Calculated properties

PtRh gate electrode on ZrO2; DFT-r2SCAN (remark: a learned potential made the glass); metal work function after separation from the dielectric 5.028 eV; unrelaxed work of separation 1.642 J/m²
Au3In on c-BN(110); DFT-r2SCAN; specific interface energy γ_i 3.44 J/m²
VSi2 on AlSb(110); r²SCAN with HSE06 band edges (remark: this method failed a lab check: a barrier's change between two contacts on one III–V crystal; this method failed a lab check: a barrier's change between two nitrides or other such compounds on Si or Ge); Schottky barrier to the conduction band 0.76 eV; Schottky barrier to the valence band 0.81 eV
Au(001) on a TiO2-terminated cubic perovskite-type BaTiO3(001) substrate; r²SCAN+rVV10; interfacial separation 2.44 angstrom